Calculated properties

Intact adsorbed EtSH on adsorbate-free CoSi2(111) cut to expose an intact Si-Co-Si sandwich layer (adsorbed at an areal density of 0.91/nm²) was studied in r2SCAN on r2SCAN+rVV10 geometries, where its work function with the adsorbate equals 4.33 eV.
Within r2SCAN on r2SCAN+rVV10 geometries, reacted HBr (split into Br (with no bond to the surface) and H (on O)) on TiN(111) covered by 2/3 ML O + 1/3 ML OH, both on the N sites that continue the bulk lattice (adsorbed at an areal density of 1.08/nm²) (remark: an idealized termination; other products may be lower) is found to have a work function with the adsorbate of 5.20 eV.
Reacted SiH3Cl (split into SiH3 (on Ni and Si) and Cl (on Si)) on NiSi(010) (clean surface, Pnma indexing, b = shortest axis) (adsorbed at an areal density of 0.89/nm²) was studied in r2SCAN on r2SCAN+rVV10 geometries (remark: the thin slab distorts; the surface is metastable, as it has a lower form; other products may be lower), where its work function with the adsorbate equals 4.68 eV.
Intact adsorbed N2 on Mo(110) (clean surface) (adsorbed at an areal density of 0.89/nm²) was studied in r2SCAN on r2SCAN+rVV10 geometries, where its work function with the adsorbate equals 4.66 eV.
Reacted GeCl4 (split into Cl3Ge (on Ir) and Cl (on Ir)) on Ir(111) (clean surface) (adsorbed at an areal density of 0.98/nm²) was studied in r2SCAN on r2SCAN+rVV10 geometries (remark: other products may be lower), where its work function with the adsorbate equals 5.33 eV.
Within r2SCAN on r2SCAN+rVV10 geometries, reacted SiH3Cl (split into ClSi (on Rh) and 3 × H (on Rh)) on bare Rh(111) (coverage 1.01 per nm²) (remark: other products may be lower) is found to have a work function with the adsorbate of 5.18 eV.
Intact adsorbed MoCl5 on bare RuAl(110) (coverage 1.00 per nm²) was studied in r2SCAN on r2SCAN+rVV10 geometries (remark: at best metastable, as a reacted form is lower), where its work function with the adsorbate equals 5.87 eV.
Intact adsorbed MoF6 on Ru(0001) (clean surface) (adsorbed at an areal density of 0.99/nm²) was studied in r2SCAN on r2SCAN+rVV10 geometries (remark: at best metastable, as a reacted form is lower), where its work function with the adsorbate equals 6.11 eV.
Reacted SiCl4 (split into Si (on N) and 4 × Cl (on Ta)) on TaN(100) (cubic, clean, distorted) (adsorbed at an areal density of 0.65/nm²) was studied in r2SCAN on r2SCAN+rVV10 geometries (remark: the thin slab distorts; the surface is metastable, as it has a lower form; other products may be lower), where its work function with the adsorbate equals 4.28 eV.
Intact adsorbed ZnMe2 on bare NiAl(110) (coverage 1.08 per nm²) was studied in r2SCAN on r2SCAN+rVV10 geometries (remark: at best metastable, as a reacted form is lower), where its work function with the adsorbate equals 4.68 eV.
Intact adsorbed NH on Cu(111) (clean surface) (adsorbed at an areal density of 1.14/nm²) was studied in r2SCAN on r2SCAN+rVV10 geometries, where its work function with the adsorbate equals 4.62 eV.
Within r2SCAN on r2SCAN+rVV10 geometries, reacted NF3 (split into N (on Co) and 3 × F (on Co)) on Co(0001) (clean surface) (adsorbed at an areal density of 1.19/nm²) (remark: other products may be lower) is found to have a work function with the adsorbate of 5.52 eV.
The adsorbed product of the step MoOCl4 → MoOCl3* + Cl* on Al(111) (clean surface) (adsorbed at an areal density of 0.91/nm²) was studied in r2SCAN on r2SCAN+rVV10 geometries (remark: the product may have lower forms), where its work function with the adsorbate equals 5.03 eV.
Intact adsorbed MeSH on bare C54-TiSi2(001) (coverage 0.64 per nm²) was studied in r2SCAN on r2SCAN+rVV10 geometries (remark: the thin slab distorts; the surface is metastable, as it has a lower form), where its work function with the adsorbate equals 3.38 eV.
The adsorbed product of the step MoCl5 → MoCl4* + Cl* on bare W(110) (coverage 0.88 per nm²) was studied in r2SCAN on r2SCAN+rVV10 geometries (remark: the product may have lower forms), where its work function with the adsorbate equals 4.42 eV.